Formula, Symmetry, Case, Method, Remark, γ_surf [J/m2]
CoCu4Ni, P3m1, "(11-20) surface plane, 6.2 Å thick", EAM (force field), -, 1.86
RuZn4, I4/m, "(110) surface, 17.7 Å film", BLYP, doubtful: it includes the strain energy of another functional's geometry, 0.37
O4TiW, P2_12_12, "(010) surface plane, 9.9 Å thick", DFT (r2SCAN), -, 0.84
AuCo2Zr2, P4/mbm, "(101) surface plane, 10.3 Å thick", MACE-MPA-0 (machine-learned potential), -, 1.79
CoIr, Pnma, "(010) surface plane, 8.4 Å thick", HISS, doubtful: it includes the strain energy of another functional's geometry, 1.32
MoCoNi2Si5, Imm2, "(010) surface, 7.6 Å film", optPBE-vdW, doubtful: it includes the strain energy of another functional's geometry, 1.50
BC3K2N3, Fdd2, "(010) surface plane, 13.3 Å thick", hybrid DFT (HSE06), -, 0.18
AsCuSe2, Pna2_1, "(100) surface plane, 3.8 Å thick", DFT-LDA, doubtful: it includes the strain energy of another functional's geometry, 0.29
BeS2Zn, Pmc2_1, "(010) surface plane, 18.8 Å thick", DFT-LDA, doubtful: it includes the strain energy of another functional's geometry, 0.68
BaPdGe2, R-3m, "(11-20) surface, 12.8 Å film", DFT-LDA, doubtful: it includes the strain energy of another functional's geometry, 0.91
AsBa2OPZn2, Cm, "(010) surface plane, 6.1 Å thick", GAM, doubtful: it includes the strain energy of another functional's geometry, 0.61
MgSc5Zn4, P4/mmm, "(101) surface plane, 9.7 Å thick", DFT (r2SCAN), -, 1.52
Ag3Ti2, P4/nmm, "(110) surface plane, 4.7 Å thick", DFT (PBEsol), -, 1.49
GeNSr2Zn, P2_1/m, "(010) surface plane, 3.8 Å thick", PET-OMat-S (machine-learned potential), -, 0.58
Rh3Co7, Amm2, "(110) surface, 7.8 Å film", hybrid DFT (HSE06), doubtful: it includes the strain energy of another functional's geometry, 1.61
BiLiSr, Pnma, "(100) surface plane, 16.2 Å thick", HSEsol, doubtful: it includes the strain energy of another functional's geometry, 0.85
BaGa2Pt2Sr, P-3m1, "(11-20) surface plane, 6.5 Å thick", PET-OMAD-S (machine-learned potential), -, 0.82
CuIn6Sb2, P-62m, "(10-10) surface plane, 20.4 Å thick", DFT-LDA, doubtful: it includes the strain energy of another functional's geometry, 0.44
N5Ta4, I4/m, "(100) surface plane, 6.8 Å thick", DFT (PBEsol), -, 2.28
CdLaPd, P-62m, "(10-10) surface plane, 6.6 Å thick", hybrid DFT (HSE06), doubtful: it includes the strain energy of another functional's geometry, 1.09
MnNiN2, I-42d, "(110) surface, 4.5 Å film", hybrid DFT (HSE06), doubtful: it includes the strain energy of another functional's geometry, 1.26
ZrZn3, P63/mmc, "(0001) surface, 4.3 Å film", r2SCAN+SOC, -, 1.45
Pb5Se4Te, I4/mmm, "(110) surface plane, 12.4 Å thick", hybrid DFT (HSE06), -, 0.08
CaO2, C2/c, "(010) surface, 5.3 Å film", DFT-LDA, doubtful: it includes the strain energy of another functional's geometry, 1.50
Ga2SnTe, I-42d, "(110) surface plane, 8.7 Å thick", PET-OMat-S (machine-learned potential), -, 0.37
Mn3C2, R-3c, "(0001) surface, 6.6 Å film", DFT (PBEsol), -, 2.95
BiInSe2, R-3m, "(10-10) surface plane, 11.0 Å thick", optB86b-vdW, doubtful: it includes the strain energy of another functional's geometry, 0.51
LaPdRuY, F-43m, "(110) surface plane, 7.4 Å thick", hybrid DFT (HSE06), doubtful: it includes the strain energy of another functional's geometry, 1.11
PuOsB4, Cmmm, "(010) surface, 9.4 Å film", CHGNet 0.3.0 (machine-learned potential), not the ground state, 1.31
IrSn4, P4/nbm, "(100) surface plane, 12.7 Å thick", DFT (PBEsol), -, 1.09
Fe2IrZr3, P4/mmm, "(110) surface plane, 6.8 Å thick", hybrid DFT (HSE06), doubtful: it includes the strain energy of another functional's geometry, 1.55
Mg2NF, I41/amd, "(001) surface, 5.0 Å film", WC, doubtful: it includes the strain energy of another functional's geometry, 0.90